Simulation summary

Task: estimate the HSE06+rVV10 on r2SCAN+rVV10 geometries result for one Bi atom on free-standing monolayer 1T-TiS2 with two S vacancies, one in each face and as close as they can be (remark: the same calculation in r2SCAN+rVV10 missed its lab check; the empty opening is metastable).
Answer: maximum binding energy over all sites, relative to the free atom (positive = bound) 2.15 eV, saddle-point energy for permeation relative to the free atom -0.97 eV, energy of the lowest-energy site referenced to the adatom on the pristine sheet -1.10 eV and transition-state energy for passing through the sheet, relative to an adatom on the pristine sheet 0.08 eV

Q: What does PBE0-D3(BJ)//ωB97X-D3(BJ) give for the gas-phase dissociative electron attachment e⁻ + In(NEtMe)3 → In(NEtMe)2 + NEtMe⁻ (remark: not checked against measurements)?
A: The thermochemical threshold at 0 K is 1.65 eV.

Task: estimate the r2SCAN-D4//ωB97X-D3(BJ) result for the gas-phase dissociative electron attachment e⁻ + CpH → Cp + H⁻ (parent molecule: cyclopentadiene) (remark: not checked against measurements).
Answer: thermochemical threshold at 0 K 2.58 eV

Q: What does rev-vdW-DF2 with spin-orbit coupling give for a bilayer van der Waals heterostructure of PtSe$_{2}$ on GaSe in the antiparallel AbbA CbA configuration (site letters run upward, cations lowercase and anions uppercase, layers constrained to equal in-plane lattice constants) (remark: not checked against measurements)?
A: The calculated bandgap is 1.0 eV.